At the DFT-LDA level, IBrCl₂ in Cm, no. 8 shows a highest zone-center phonon frequency of the computed cell of 297.5 cm-1.
At the r2SCAN meta-GGA level, vacancy-ordered double perovskite Cs2HfBr6 in Fm-3m shows a mean clamped-ion dielectric constant of 3.138, a directionally averaged long-wavelength refractive index of 1.772 and a birefringence n_∥ − n_⊥ relative to the optic axis of 0.000.